First-principles data

r2SCAN gives FeRu₂In [R3̄m, #166] a magnetic moment of 0.00 μ_B/atom.

PBEsol+SOC predicts that CmPt₂ [Fd3̄m, #227] has a magnetic moment of 2.20 μ_B/atom.

r²SCAN+SOC gives Sc3Mn2Pd [P4/mmm] a magnetic moment of 1.09 μ_B/atom.

HSE06 predicts that CsGdS₂ [P6₃/mmc, #194] has a magnetic moment of 1.75 μ_B/atom.